First-principles data

Crystal & Symmetry & System & Functional & Remark & Result & experimental value \\
\hline
Al$_6$Ag$_3$Nb$_4$Si$_3$ & Pmm2 & - & DFT-PBEsol & - & volume per atom 15.8 Å^3/atom & - \\
zinc-blende GaP & F-43m & - & GW (G0W0 from PBE) & - & calculated E$_g$ 2.00 eV & band gap = 2.27 eV \\
TiTaVSi6 & P2 & - & DFT-r2SCAN & - & volume per atom 13.7 Å^3/atom & - \\
ordered Cd$_{0.5}$Zn$_{0.5}$S & P3m1 & (11-20)-oriented surface, 5.9 Å slab & DFT-PBEsol & - & γ$_{surf}$ 0.41 J/m2 & - \\
ZrSSe & Cm & - & MACE-MPA-0 (machine-learned potential) & doubtful: it includes the strain energy of another functional's geometry & E$_f$ -1.43 eV per atom & - \\
Sn5C4Ge & Cm & neutral C vacancy (site 1 of 4), 30-atom cell, from the pure elements & r2SCAN+rVV10 & doubtful: a reported test of magnetic order or of stability may not show what is said of it & E$_f$ -2.27 eV & - \\
rutile-type ZnF$_2$ & - & (001)-oriented surface, 6.3 Å slab & HSE06@PBE & - & ionization potential (IP) 10.31 eV & - \\
Zn$_6$TeS$_2$Se$_3$ & C2 & - & Stillinger-Weber (force field) & - & K$_0$ 77 GPa & - \\
AlMo$_2$WN$_4$ & Cm & (010)-oriented surface, 6.2 Å slab & DFT-PBE & - & nearest-neighbor distance averaged over all atoms 1.907 Å; film thickness t from the outermost nuclear positions 4.875 Å; min. internuclear distance 1.805 Å & - \\
NiCoSi$_4$ & R-3m & neutral Ni on the Si site (4-fold site), 24-atom simulation cell, with respect to the elemental phases & DFT-PBEsol & - & E$_f$ 1.03 eV & - \\
Ag & - & (10-10) film, with a thickness of about 7 Å & DFT-PBEsol & - & calculated E$_g$ 0.00 eV & - \\
Cu$_4$YLi & F-43m & neutral O at an interstitial site, 24 atoms/cell & DFT-PBEsol & - & largest displacement of a host atom 0.319 Å & - \\
Si & C2/m & (100) surface, 10.4 Å film, hydrogen-capped & HSE06@PBE & - & calculated E$_g$ 1.76 eV & bulk Si (diamond-type): band gap = 1.1 eV (indirect) \\
chalcopyrite GaCuTe$_2$ & I-42d & (110)-oriented surface, 8.6 Å slab & PET-OMAD-S (machine-learned potential) & - & γ$_{surf}$ 0.36 J/m2 & - \\
beta-SrSi$_2$ & I4$_1$/amd & (110)-oriented surface, 10.9 Å slab & DFT-r2SCAN & - & electronic DOS in a window of about ±0.2 eV centered on the Fermi energy 0.376 states/eV per atom & - \\
Mg$_3$ICl$_5$ & P31m & sheet, 2 monolayers & rev-vdW-DF2 & - & cleavage energy 0.17 J/m2 & - \\
BeHgCdTe$_3$ & P3m1 & (11-20)-oriented surface, 6.7 Å slab & DFT-PBE & - & γ$_{surf}$ 0.13 J/m2 & - \\
MgSiO$_3$ & C2/m & neutral vacant Si site, 30 atoms/cell & DFT-PBE & - & average nearest-neighbor outward relaxation at the defect site 0.243 Å; largest displacement of a host atom 0.613 Å & - \\
ReNa$_2$I$_3$Br$_3$ & - & sheet & DFT-PBEsol & - & E$_f$ -0.83 eV per atom & - \\
KI & Immm & Te replacing I, 6.25% Te-doped, under -2.25% (110) epitaxial strain & RPBE+D3 & - & calculated width of the largest electronic gap close to E$_F$ 3.208 eV; calculated E$_{LUMO}$ − E$_{HOMO}$ 0.349 eV & undoped KI (Fm-3m): band gap = 6.3 eV \\
AlGa$_5$As$_5$Sb & P3m1 & - & GFN1-xTB (tight binding) & - & K$_0$ 58 GPa & - \\
BiFeI & Pmn2$_1$ & (100)-oriented surface, 5.6 Å slab & PET-OMat-S (machine-learned potential) & - & γ$_{surf}$ 0.43 J/m2 & - \\
Ge2TeSe & Pmc21 & sheet, 2 layers & GLLB-SC & doubtful: the cells may differ in a second way, such as a distortion that only some of them made, so their differences needn't come from the stated change & hole effective mass (harmonic mean over directions) 0.216 mₑ & - \\
ordered Cs$_{0.25}$K$_{0.75}$ & P4/mmm & - & DFT-PBEsol & - & E$_f$ 0.01 eV per atom & - \\